Calculations on the (010) surface of Ta4V [Fmmm] (6.9 Å film) with DFT-PBEsol yield a WF of 4.85 eV.
Calculations on neutral boron on the nitrogen site (BN) in boron nitride [Cmc21] (-3% biaxial (10-10) strain, 32-atom supercell, N-rich conditions) with SCAN (remark: doubtful: it includes the strain energy of another functional's geometry) yield an E_f of 11.17 eV.
With DFT-PBEsol, we obtain for a (100) slab of HfZrC2 (hafnium zirconium carbide) [P4/nmm] (film thickness 9.8 Å) an E_surf of 3.70 J/m².
With rev-vdW-DF2, we obtain for SnSTe [P3m1] a density of electronic states g(E) within roughly 0.2 eV on either side of the Fermi level of 0.378 states/eV per atom.
With r2SCAN+D3(BJ), we obtain for a two-dimensional crystal of skippenite (Bi2Se2Te) (1 monolayer) a conduction band minimum below the vacuum level of 4.67 eV.
With MACE-MPA-0 (machine-learned potential), we obtain for a (010) slab of HfTiN (hafnium titanium nitride) [Cmmm] (film thickness 3.7 Å) an E_surf of 2.23 J/m².
With DFT-PBEsol, we obtain for neutral tin on the germanium site (SnGe) (next to 1 Ge and 3 Sn) in Sn3Ge5 (tin germanide) [P-43m] (supercell size: 32 atoms) a density of electronic states g(E) within roughly 0.4 eV on either side of the Fermi level of 0.070 states/eV per atom.
With DFT-PBE, we obtain for the (11-20) SnPbSSe surface [R3m] (film thickness 8.4 Å) an ionization potential (IP) of 4.43 eV.